Simulation summary

Within r2SCAN+rVV10//rev-vdW-DF2, the reaction AlH(CH3)2* → AlH(CH3)* + CH3* on Al-terminated Al3Ta(110) whose surface already holds 3.6 N(CH3)2 per nm² (1.4 nm² cell) (remark: the same calculation in rev-vdW-DF2 missed its lab check on clean surfaces' barriers; the layer rearranges into a higher form than its reference, and a lower one may exist; any barrier to entering the layer is left out; only an estimate, as no saddle converged) is found to have a TS energy vs. gas-phase reactant of -1.09 eV.

Within rev-vdW-DF2, decomposition of adsorbed RuH2(PF3)4 to adsorbed RuH2(PF3)3 and adsorbed PF3 on Ru(0001) with 7.5 preadsorbed O atoms per nm² (1.59 nm² cell) (remark: this method missed its lab check on clean surfaces' barriers; an earlier saddle may be higher; further bonds break past the saddle) is found to have a TS energy vs. gas-phase reactant of -0.83 eV.

Within rev-vdW-DF2, the reaction CH3CH(CH3)OH* → CH3CH(CH3)O* + H* on Mo(110) precovered with 10.7 F per nm² (1.12 nm² cell) (remark: this method missed its lab check on clean surfaces' barriers; the layer has a lower arrangement that the search missed; the barrier may be too high, as the path starts above the reactants' lowest state; any barrier to entering the layer is left out) is found to have a TS energy vs. gas-phase reactant of -0.66 eV.

Within r2SCAN+rVV10//rev-vdW-DF2, the reaction Ir(C2H4)2(acac)* → Ir(CH3C(O)CC(CH3)O)(C2H4)2* + H* on Ir(111) precovered with 11.2 Al per nm² (1.61 nm² cell, acac: acetylacetonate) (remark: the same calculation in rev-vdW-DF2 missed its lab check on clean surfaces' barriers; the barrier may be too high, as the path starts above the reactants' lowest state; the surface itself rearranges; the search may have missed a lower arrangement of the layer) is found to have a TS energy vs. gas-phase reactant of -2.25 eV.

the elementary step RuCl4* → RuCl3* + Cl* on the Al termination of RuAl(100) at 16.7 nm⁻² H precoverage (1.07 nm² cell) was studied in rev-vdW-DF2 (remark: this method missed its lab check on clean surfaces' barriers; the layer rearranges into a higher form than its reference, and a lower one may exist; any barrier to entering the layer is left out), where its TS energy vs. gas-phase reactant equals -6.36 eV.

the elementary step Al(CH3)3* + * → Al(CH3)2* + CH3* on Co(0001) was studied in r2SCAN+rVV10//rev-vdW-DF2 (remark: the same calculation in rev-vdW-DF2 missed its lab check; it probably has a faster way to split; an earlier saddle may be higher; a reactant or product has no intact minimum; further bonds break past the saddle), where its TS energy vs. gas-phase reactant equals -1.51 eV.

the reaction Ni(dmap)2* → Ni(CH3N(CH3)CH2C(CH3)O)(dmap)* + H* on Ni/Si-terminated NiSi(111) precovered with 3.9 CH3 per nm² (1.54 nm² cell, dmap: 1-dimethylamino-2-propoxide) was studied in optB88-vdW//rev-vdW-DF2 (remark: the same calculation in rev-vdW-DF2 missed its lab check on clean surfaces' barriers; the barrier may be far too high, as the path may not begin at the reactant's lowest pose; the layer rearranges into a higher form than its reference, and a lower one may exist), where its TS energy vs. gas-phase reactant equals 0.43 eV.

Within optB88-vdW//rev-vdW-DF2, the reaction Ti(N(CH3)2)2Cl2* → Ti(N(CH3)2)Cl2* + N(CH3)2* on Al-terminated Al3Ti(110) precovered with 7.1 CH3 per nm² (1.4 nm² cell) (remark: the same calculation in rev-vdW-DF2 missed its lab check on clean surfaces' barriers; the layer has a lower arrangement that the search missed; the layer rearranges into a higher form than its reference, and a lower one may exist; the search may have missed a lower arrangement of the layer; the layer is metastable; only an estimate, as no saddle converged) is found to have a TS energy vs. gas-phase reactant of 2.51 eV.

Within rev-vdW-DF2, SiCl4* dissociation to SiCl3* + Cl* over Cl-precovered (8.0 nm⁻²), Si-terminated tetragonal WSi2(112) (1.24 nm² cell) (remark: this method missed its lab check on clean surfaces' barriers; the layer has a lower arrangement that the search missed; the barrier may be too high, as the path starts above the reactants' lowest state; the surface itself rearranges; the layer rearranges into a higher form than its reference, and a lower one may exist; may include a further rebuilding of the surface) is found to have a TS energy vs. gas-phase reactant of 2.57 eV.

the decomposition of surface-bound SiH2I2 to surface-bound SiH2I and I on Si-terminated NbSi2(10-12) bearing an I precoverage of 5.2 per nm² (1.53 nm² cell) was studied in r2SCAN+rVV10//rev-vdW-DF2 (remark: the same calculation in rev-vdW-DF2 missed its lab check on clean surfaces' barriers; a lower path, on which other bonds change too, may exist), where its TS energy vs. gas-phase reactant equals 0.52 eV.

Within r2SCAN+rVV10//rev-vdW-DF2, the elementary step SiH4* → SiH3* + H* on the Si termination of TaSi2(10-12) at 9.2 nm⁻² Cl precoverage (1.53 nm² cell) (remark: the same calculation in rev-vdW-DF2 missed its lab check on clean surfaces' barriers; the layer has a lower arrangement that the search missed; the surface itself rearranges; the layer rearranges into a higher form than its reference, and a lower one may exist; may include a further rebuilding of the surface; the layer is metastable) is found to have a TS energy vs. gas-phase reactant of 0.74 eV.

Within r2SCAN+rVV10//rev-vdW-DF2, the reaction IrCl(CO)3* → IrCl(CO)2* + CO* on Si-terminated IrSi(011) (axes b < a < c) precovered with 7.6 Cl per nm² (1.57 nm² cell) (remark: the same calculation in rev-vdW-DF2 missed its lab check on clean surfaces' barriers; the layer rearranges into a higher form than its reference, and a lower one may exist) is found to have a TS energy vs. gas-phase reactant of -0.65 eV and a ΔETS relative to the clean surface (gas-phase reference for both) of 2.76 eV.